DFT results

With GGA-PBEsol, we obtain for the band of the Hf-O stretch of OH bonded to Hf (one mode per cell) at the reacting site before the step O-HfCl2(OH)* + H2O → O-HfCl(OH)2* + HCl (earlier: HfCl4 binds at O-H and loses Cl as HCl, then H2O replaces the grafted group's Cl with OH, releasing HCl) on α-cristobalite SiO₂(101) surface with 4.9 single silanol groups per nm² (slab model with a cell area of 1.6 nm²) (remark: not checked against measurements; less sure, as it couples to atoms that were held) an infrared intensity (per cell, field normal to the surface) of 0.0 km/mol.